1. Na2SrZnSb2 (No. 26), temperature: 300: DFT-r2SCAN r2SCAN Boltzmann-transport lattice thermal conductivity κl along the best-conducting direction at 300 K 0.78 W/(m K), r2SCAN BTE phonon thermal conductivity κph in the direction of poorest heat conduction at 300 K 0.40 W/(m K), κL,max/κL,min at 300 K (r2SCAN, BTE) 1.97, κL (avg., isotopically pure, 300 K, r2SCAN-BTE) 0.58 W/(m K), r2SCAN average phonon linewidth-to-frequency ratio at 300 K 5.3 %, proportion of the phonon thermal conductivity due to interband tunnelling at 300 K in r2SCAN 31 %
2. Ra2DyBiO6 (No. 225), temperature: 300: DFT-r2SCAN r2SCAN Boltzmann-transport lattice thermal conductivity κl along the best-conducting direction at 300 K 4.10 W/(m K), κL (avg., isotopically pure, 300 K, r2SCAN-BTE) 4.11 W/(m K), proportion of heat-carrying phonon scattering due to four-phonon interactions in an r2SCAN BTE calculation at 300 K 17 %, cutoff MFP giving half of the total lattice thermal conductivity at 300 K by the BTE with the r2SCAN meta-GGA 10.1 nm
3. LiBeSb (F-43m), temperature: 300, grain: 50: DFT-r2SCAN r2SCAN Boltzmann-transport lattice thermal conductivity κl along the best-conducting direction at 300 K 44.07 W/(m K), r2SCAN BTE phonon thermal conductivity κph in the direction of poorest heat conduction at 300 K 44.07 W/(m K), κL,max/κL,min at 300 K (r2SCAN, BTE) 1.00, κL (avg., isotopically pure, 300 K, r2SCAN-BTE) 47.66 W/(m K), mean phonon Γ/ω at 300 K (r2SCAN BTE) 0.9 %, cutoff MFP giving half of the total lattice thermal conductivity at 300 K by the BTE with the r2SCAN meta-GGA 245.8 nm
4. trigonal bismuth phosphate, temperature: 300: DFT-r2SCAN r2SCAN Boltzmann-transport lattice thermal conductivity κl along the best-conducting direction at 300 K 2.20 W/(m K), κL (avg., isotopically pure, 300 K, r2SCAN-BTE) 1.49 W/(m K), proportion of heat-carrying phonon scattering due to four-phonon interactions in an r2SCAN BTE calculation at 300 K 14 %, cutoff MFP giving half of the total lattice thermal conductivity at 300 K by the BTE with the r2SCAN meta-GGA 17.6 nm
5. LaAuO3 (Pnma), temperature: 300: DFT-r2SCAN r2SCAN Boltzmann-transport lattice thermal conductivity κl along the best-conducting direction at 300 K 6.66 W/(m K), r2SCAN phonon thermal conductivity κph in the direction of poorest heat conduction at 300 K 2.06 W/(m K), maximum-to-minimum directional phonon thermal conductivity ratio at 300 K from the r²SCAN functional 3.2, κL (avg., isotopically pure, 300 K, r2SCAN-BTE) 4.43 W/(m K), r2SCAN average phonon linewidth-to-frequency ratio at 300 K 2.0 %, proportion of κL due to wave-like phonon tunnelling at 300 K (Boltzmann equation, r2SCAN) 6 %
6. Dy2O2Te (C2/c), temperature: 300: DFT-r2SCAN r2SCAN Boltzmann-transport lattice thermal conductivity κl along the best-conducting direction at 300 K 7.24 W/(m K), κL (avg., isotopically pure, 300 K, r2SCAN-BTE) 5.34 W/(m K), proportion of heat-carrying phonon scattering due to four-phonon interactions in an r2SCAN BTE calculation at 300 K 9 %, cutoff MFP giving half of the total lattice thermal conductivity at 300 K by the BTE with the r2SCAN meta-GGA 10.3 nm
7. CsPdTlAs2 (No. 63), temperature: 300: r2SCAN+rVV10 r2SCAN Boltzmann-transport lattice thermal conductivity κl along the best-conducting direction at 300 K 0.61 W/(m K), κL (avg., isotopically pure, 300 K, r2SCAN-BTE) 0.51 W/(m K), mode-averaged phonon linewidth normalized by frequency at 300 K in r2SCAN with van der Waals corrections 5.2 %, wave-like tunneling fraction of the lattice thermal conductivity at 300 K from r2SCAN with van der Waals corrections 17 %, proportion of heat-carrying phonon scattering due to four-phonon interactions in an r2SCAN BTE calculation at 300 K 18 %, cutoff MFP giving half of the total lattice thermal conductivity at 300 K by the BTE with the r2SCAN meta-GGA 5.7 nm
8. BaPt2O4 (No. 62), temperature: 300: DFT-r2SCAN r2SCAN Boltzmann-transport lattice thermal conductivity κl along the best-conducting direction at 300 K 20.53 W/(m K), κL (avg., isotopically pure, 300 K, r2SCAN-BTE) 11.00 W/(m K), proportion of heat-carrying phonon scattering due to four-phonon interactions in an r2SCAN BTE calculation at 300 K 4 %, cutoff MFP giving half of the total lattice thermal conductivity at 300 K by the BTE with the r2SCAN meta-GGA 28.1 nm
9. Ra2YNbO6 (Fm-3m), temperature: 300: DFT-r2SCAN r2SCAN Boltzmann-transport lattice thermal conductivity κl along the best-conducting direction at 300 K 4.88 W/(m K), κL (avg., isotopically pure, 300 K, r2SCAN-BTE) 4.88 W/(m K), proportion of heat-carrying phonon scattering due to four-phonon interactions in an r2SCAN BTE calculation at 300 K 11 %, cutoff MFP giving half of the total lattice thermal conductivity at 300 K by the BTE with the r2SCAN meta-GGA 26.2 nm
10. LuRh3O6 (No. 12), temperature: 300: DFT-r2SCAN r2SCAN Boltzmann-transport lattice thermal conductivity κl along the best-conducting direction at 300 K 28.64 W/(m K), κL (avg., isotopically pure, 300 K, r2SCAN-BTE) 18.68 W/(m K), proportion of heat-carrying phonon scattering due to four-phonon interactions in an r2SCAN BTE calculation at 300 K 4 %, cutoff MFP giving half of the total lattice thermal conductivity at 300 K by the BTE with the r2SCAN meta-GGA 27.1 nm
11. Cs3LuSc2O6 (No. 33), temperature: 300: DFT-r2SCAN r2SCAN Boltzmann-transport lattice thermal conductivity κl along the best-conducting direction at 300 K 0.98 W/(m K), κL (avg., isotopically pure, 300 K, r2SCAN-BTE) 0.86 W/(m K), proportion of heat-carrying phonon scattering due to four-phonon interactions in an r2SCAN BTE calculation at 300 K 24 %, cutoff MFP giving half of the total lattice thermal conductivity at 300 K by the BTE with the r2SCAN meta-GGA 6.1 nm
12. beta-lithium phosphate, temperature: 300: DFT-r2SCAN r2SCAN Boltzmann-transport lattice thermal conductivity κl along the best-conducting direction at 300 K 19.83 W/(m K), κL (avg., isotopically pure, 300 K, r2SCAN-BTE) 16.63 W/(m K), proportion of heat-carrying phonon scattering due to four-phonon interactions in an r2SCAN BTE calculation at 300 K 6 %, cutoff MFP giving half of the total lattice thermal conductivity at 300 K by the BTE with the r2SCAN meta-GGA 52.5 nm
13. ZnBe2N2 (No. 139), temperature: 300: DFT-r2SCAN r2SCAN Boltzmann-transport lattice thermal conductivity κl along the best-conducting direction at 300 K 69.66 W/(m K), r2SCAN phonon thermal conductivity κph in the direction of poorest heat conduction at 300 K 62.77 W/(m K), maximum-to-minimum directional phonon thermal conductivity ratio at 300 K from the r²SCAN functional 1.1, κL (avg., isotopically pure, 300 K, r2SCAN-BTE) 71.51 W/(m K), mean phonon Γ/ω at 300 K (r2SCAN BTE) 0.7 %, proportion of κL due to wave-like phonon tunnelling at 300 K (Boltzmann equation, r2SCAN) 0.0 %
14. LiVN2 (No. 122), temperature: 300, grain: 20: DFT-r2SCAN r2SCAN Boltzmann-transport lattice thermal conductivity κl along the best-conducting direction at 300 K 26.74 W/(m K), κL (avg., isotopically pure, 300 K, r2SCAN-BTE) 22.00 W/(m K), proportion of heat-carrying phonon scattering due to four-phonon interactions in an r2SCAN BTE calculation at 300 K 5 %, cutoff MFP giving half of the total lattice thermal conductivity at 300 K by the BTE with the r2SCAN meta-GGA 44.2 nm
15. lanthanum phosphate (No. 141), temperature: 300: DFT-r2SCAN r2SCAN Boltzmann-transport lattice thermal conductivity κl along the best-conducting direction at 300 K 13.82 W/(m K), r2SCAN phonon thermal conductivity κph in the direction of poorest heat conduction at 300 K 9.34 W/(m K), maximum-to-minimum directional phonon thermal conductivity ratio at 300 K from the r²SCAN functional 1.5, κL (avg., isotopically pure, 300 K, r2SCAN-BTE) 10.86 W/(m K), r2SCAN average phonon linewidth-to-frequency ratio at 300 K 1.1 %, proportion of κL due to wave-like phonon tunnelling at 300 K (Boltzmann equation, r2SCAN) 2 %
16. Ga4Ge3O12 (C2/m), temperature: 300: DFT-r2SCAN r2SCAN Boltzmann-transport lattice thermal conductivity κl along the best-conducting direction at 300 K 25.72 W/(m K), r2SCAN phonon thermal conductivity κph in the direction of poorest heat conduction at 300 K 10.00 W/(m K), maximum-to-minimum directional phonon thermal conductivity ratio at 300 K from the r²SCAN functional 2.6, κL (avg., isotopically pure, 300 K, r2SCAN-BTE) 16.35 W/(m K), r2SCAN average phonon linewidth-to-frequency ratio at 300 K 1.2 %, proportion of κL due to wave-like phonon tunnelling at 300 K (Boltzmann equation, r2SCAN) 3 %
17. NaAlSi2S6 (No. 9), temperature: 300: DFT-r2SCAN r2SCAN Boltzmann-transport lattice thermal conductivity κl along the best-conducting direction at 300 K 1.26 W/(m K), κL (avg., isotopically pure, 300 K, r2SCAN-BTE) 0.90 W/(m K), proportion of heat-carrying phonon scattering due to four-phonon interactions in an r2SCAN BTE calculation at 300 K 32 %, cutoff MFP giving half of the total lattice thermal conductivity at 300 K by the BTE with the r2SCAN meta-GGA 2.8 nm
18. MgAs2O6 (No. 162), temperature: 300: DFT-r2SCAN r2SCAN Boltzmann-transport lattice thermal conductivity κl along the best-conducting direction at 300 K 24.64 W/(m K), κL (avg., isotopically pure, 300 K, r2SCAN-BTE) 19.70 W/(m K), proportion of heat-carrying phonon scattering due to four-phonon interactions in an r2SCAN BTE calculation at 300 K 4 %, cutoff MFP giving half of the total lattice thermal conductivity at 300 K by the BTE with the r2SCAN meta-GGA 45.3 nm
19. RhPS (No. 198), temperature: 300: DFT-r2SCAN r2SCAN Boltzmann-transport lattice thermal conductivity κl along the best-conducting direction at 300 K 42.48 W/(m K), r2SCAN BTE phonon thermal conductivity κph in the direction of poorest heat conduction at 300 K 42.48 W/(m K), κL,max/κL,min at 300 K (r2SCAN, BTE) 1.00, κL (avg., isotopically pure, 300 K, r2SCAN-BTE) 43.22 W/(m K), mean phonon Γ/ω at 300 K (r2SCAN BTE) 0.2 %, proportion of κL due to wave-like phonon tunnelling at 300 K (Boltzmann equation, r2SCAN) 0.0 %
20. Ca3Bi2 (P-3m1), temperature: 300: DFT-r2SCAN r2SCAN Boltzmann-transport lattice thermal conductivity κl along the best-conducting direction at 300 K 2.09 W/(m K), r2SCAN BTE phonon thermal conductivity κph in the direction of poorest heat conduction at 300 K 1.73 W/(m K), κL,max/κL,min at 300 K (r2SCAN, BTE) 1.21, κL (avg., isotopically pure, 300 K, r2SCAN-BTE) 1.86 W/(m K), mean phonon Γ/ω at 300 K (r2SCAN BTE) 3.4 %, cutoff MFP giving half of the total lattice thermal conductivity at 300 K by the BTE with the r2SCAN meta-GGA 32.7 nm
21. half-Heusler LiCdAs (No. 216), temperature: 300, grain: 50: DFT-r2SCAN r2SCAN Boltzmann-transport lattice thermal conductivity κl along the best-conducting direction at 300 K 7.51 W/(m K), κL (avg., isotopically pure, 300 K, r2SCAN-BTE) 7.70 W/(m K), proportion of heat-carrying phonon scattering due to four-phonon interactions in an r2SCAN BTE calculation at 300 K 22 %, cutoff MFP giving half of the total lattice thermal conductivity at 300 K by the BTE with the r2SCAN meta-GGA 262.8 nm, κph,a (300 K, r2SCAN BTE) 7.51 W/(m K), lattice thermal conductivity along the b axis at 300 K (BTE, r2SCAN) 7.51 W/(m K)
22. La4Ac2O6Te3 (No. 139), temperature: 300: DFT-r2SCAN r2SCAN Boltzmann-transport lattice thermal conductivity κl along the best-conducting direction at 300 K 8.42 W/(m K), r2SCAN phonon thermal conductivity κph in the direction of poorest heat conduction at 300 K 2.05 W/(m K), maximum-to-minimum directional phonon thermal conductivity ratio at 300 K from the r²SCAN functional 4.1, κL (avg., isotopically pure, 300 K, r2SCAN-BTE) 6.42 W/(m K), r2SCAN average phonon linewidth-to-frequency ratio at 300 K 1.5 %, proportion of heat-carrying phonon scattering due to four-phonon interactions in an r2SCAN BTE calculation at 300 K 13 %
23. LiLuMgN2 (P3m1): DFT-r2SCAN r2SCAN Boltzmann-transport lattice thermal conductivity κl along the best-conducting direction at 300 K 11.29 W/(m K), cutoff MFP giving half of the total lattice thermal conductivity at 300 K by the BTE with the r2SCAN meta-GGA 27.4 nm, κL (avg., isotopically pure, 300 K, r2SCAN-BTE) 8.60 W/(m K), proportion of heat-carrying phonon scattering due to four-phonon interactions in an r2SCAN BTE calculation at 300 K 7 %
24. calcium titanate (No. 161), temperature: 300: DFT-r2SCAN r2SCAN Boltzmann-transport lattice thermal conductivity κl along the best-conducting direction at 300 K 5.34 W/(m K), κL (avg., isotopically pure, 300 K, r2SCAN-BTE) 5.15 W/(m K), proportion of heat-carrying phonon scattering due to four-phonon interactions in an r2SCAN BTE calculation at 300 K 9 %, cutoff MFP giving half of the total lattice thermal conductivity at 300 K by the BTE with the r2SCAN meta-GGA 14.3 nm
25. Tl2Cu2HfSe4 (No. 12), temperature: 300: r2SCAN+rVV10 r2SCAN Boltzmann-transport lattice thermal conductivity κl along the best-conducting direction at 300 K 1.12 W/(m K), r2SCAN BTE phonon thermal conductivity κph in the direction of poorest heat conduction at 300 K 0.50 W/(m K), κL,max/κL,min at 300 K (r2SCAN, BTE) 2.24, κL (avg., isotopically pure, 300 K, r2SCAN-BTE) 0.81 W/(m K), mode-averaged phonon linewidth normalized by frequency at 300 K in r2SCAN with van der Waals corrections 6.1 %, wave-like tunneling fraction of the lattice thermal conductivity at 300 K from r2SCAN with van der Waals corrections 17 %
26. FrUTaO6 (No. 76), temperature: 300: DFT-r2SCAN r2SCAN Boltzmann-transport lattice thermal conductivity κl along the best-conducting direction at 300 K 1.60 W/(m K), κL (avg., isotopically pure, 300 K, r2SCAN-BTE) 1.40 W/(m K), proportion of heat-carrying phonon scattering due to four-phonon interactions in an r2SCAN BTE calculation at 300 K 15 %, cutoff MFP giving half of the total lattice thermal conductivity at 300 K by the BTE with the r2SCAN meta-GGA 5.3 nm
27. Na4UO5 (No. 87), temperature: 300: DFT-r2SCAN r2SCAN Boltzmann-transport lattice thermal conductivity κl along the best-conducting direction at 300 K 6.66 W/(m K), κL (avg., isotopically pure, 300 K, r2SCAN-BTE) 5.53 W/(m K), proportion of heat-carrying phonon scattering due to four-phonon interactions in an r2SCAN BTE calculation at 300 K 12 %, cutoff MFP giving half of the total lattice thermal conductivity at 300 K by the BTE with the r2SCAN meta-GGA 50.5 nm
28. CsBeB3N4 (P63/mmc), temperature: 300: DFT-r2SCAN r2SCAN Boltzmann-transport lattice thermal conductivity κl along the best-conducting direction at 300 K 24.12 W/(m K), κL (avg., isotopically pure, 300 K, r2SCAN-BTE) 18.36 W/(m K), proportion of heat-carrying phonon scattering due to four-phonon interactions in an r2SCAN BTE calculation at 300 K 10 %, cutoff MFP giving half of the total lattice thermal conductivity at 300 K by the BTE with the r2SCAN meta-GGA 18.3 nm
29. chalcopyrite magnesium silicon nitride (No. 122), temperature: 300: r2SCAN+rVV10 r2SCAN Boltzmann-transport lattice thermal conductivity κl along the best-conducting direction at 300 K 67.30 W/(m K), κL (avg., isotopically pure, 300 K, r2SCAN-BTE) 69.27 W/(m K), proportion of heat-carrying phonon scattering due to four-phonon interactions in an r2SCAN BTE calculation at 300 K 2 %, cutoff MFP giving half of the total lattice thermal conductivity at 300 K by the BTE with the r2SCAN meta-GGA 125.8 nm
30. triclinic bismuth niobate, temperature: 300: DFT-r2SCAN r2SCAN Boltzmann-transport lattice thermal conductivity κl along the best-conducting direction at 300 K 1.97 W/(m K), κL (avg., isotopically pure, 300 K, r2SCAN-BTE) 1.82 W/(m K), proportion of heat-carrying phonon scattering due to four-phonon interactions in an r2SCAN BTE calculation at 300 K 11 %, cutoff MFP giving half of the total lattice thermal conductivity at 300 K by the BTE with the r2SCAN meta-GGA 11.3 nm
31. KSrBiO3 (P-3), temperature: 300: DFT-r2SCAN r2SCAN Boltzmann-transport lattice thermal conductivity κl along the best-conducting direction at 300 K 1.72 W/(m K), r2SCAN BTE phonon thermal conductivity κph in the direction of poorest heat conduction at 300 K 1.46 W/(m K), κL,max/κL,min at 300 K (r2SCAN, BTE) 1.17, κL (avg., isotopically pure, 300 K, r2SCAN-BTE) 1.55 W/(m K), mean phonon Γ/ω at 300 K (r2SCAN BTE) 5.4 %, proportion of κL due to wave-like phonon tunnelling at 300 K (Boltzmann equation, r2SCAN) 18 %
32. lead magnesium tungstate (No. 31), temperature: 300: DFT-r2SCAN r2SCAN Boltzmann-transport lattice thermal conductivity κl along the best-conducting direction at 300 K 1.64 W/(m K), r2SCAN BTE phonon thermal conductivity κph in the direction of poorest heat conduction at 300 K 1.10 W/(m K), κL,max/κL,min at 300 K (r2SCAN, BTE) 1.50, κL (avg., isotopically pure, 300 K, r2SCAN-BTE) 1.32 W/(m K), r2SCAN average phonon linewidth-to-frequency ratio at 300 K 6.5 %, proportion of the phonon thermal conductivity due to interband tunnelling at 300 K in r2SCAN 36 %